formula & case & method & normal traction at 18% strain [GPa] & normal traction at 19.5% strain [GPa] & normal traction at 20.25% strain [GPa] \\
\hline
fcc Cu Σ5(310)[001] symmetric tilt grain boundary with substitutional Ti & Ti at one atom per 0.20 nm² of GB, loading along the GB normal at 0 K, no Poisson relaxation, 40-site bicrystal cell, narrowest dimension 3.6 Å, GB separation 12 Å, strain from clean bicrystal length L$_0$, σ > 0 in tension & r2SCAN & 20.1 & 20.3 & 20.3 \\